DFT results

When Ba₄PBiS (No. 107) is calculated with MACE-MPA-0 (machine-learned potential), the volume is 42 Å³ per atom.

We ran DFT-HSE06 on Ba₃GeAlSn₂ (No. 44) and found that its volume is 35 Å³ per atom.

When AgAuAl (No. 63) is calculated with DFT-r2SCAN, the volume is 16 Å³ per atom.

We ran DFT-PBEsol on WSe₃O₁₂ (No. 5) and found that its volume is 10 Å³ per atom.

We ran MACE-MPA-0 (machine-learned potential) on MgSO (Imm2) and found that its volume is 15 Å³ per atom.

We ran DFT-PBEsol on TiP-type HfAs (P63/mmc) (+3% biaxial strain in the (0001) plane) and found that its volume is 20 Å³ per atom.

We ran DFT-r2SCAN on Sc₂CuInO₅ (No. 156) and found that its volume is 12 Å³ per atom.

When Mn₂Co₄SiGe (No. 123) is calculated with DFT-PBEsol, the volume is 11 Å³ per atom.